Simulation summary

According to GGA-PBE, TaVN2 (P3m1) (at 4.5 GPa) has a DOS near EF (about ±0.2 eV) of 0.414 states/eV per atom and an avg. Fermi velocity vF of 2.566 10⁵ m/s.
At the DFT-LDA level, MnTe (P6_3/mmc) (remark: doubtful) shows a DOS near EF (about ±0.2 eV) of 0.244 states/eV per atom.
At the optB86b-vdW level, LiLaMgAs2 (Pmmm) (at 5 GPa) (remark: doubtful) shows a DOS near EF (about ±0.2 eV) of 0.333 states/eV per atom.
At the GGA-PBE level, Au4Zn (R-3m) shows a DOS near EF (about ±0.2 eV) of 0.300 states/eV per atom.
At the GGA-PBE level, Ni2GaSb (Pmn21) (+2.4% biaxial strain in the (001) plane) shows a DOS near EF (about ±0.2 eV) of 0.374 states/eV per atom, an energy difference ΔE with respect to the unstrained lattice of 5.872 meV per atom and a mean in-plane stress (negative in compression) of 2.368 GPa.
At the DFT-LDA level, Fe3Al (Fm-3m) (at 12 GPa) shows a DOS near EF (about ±0.2 eV) of 1.311 states/eV per atom, an avg. Fermi velocity vF of 1.709 10⁵ m/s, an electron spin polarization in an energy window around EF of 20.85 % and a maximum site-projected spin moment of 2.123 μ_B. In experiments on Fe3Al (D03, Fm-3m) at ambient pressure, the ordered moment is 1.46 μB (for Fe, Fe1 site).
According to GGA-PBEsol, ordered W0.8Mo0.2C (Cm) has a DOS near EF (about ±0.2 eV) of 0.161 states/eV per atom.
According to PBE+D3, ordered InP0.5Sb0.5 (P3m1) (biaxially strained by -0.5% in the (0001) plane) has a DOS near EF (about ±0.2 eV) of 0.048 states/eV per atom.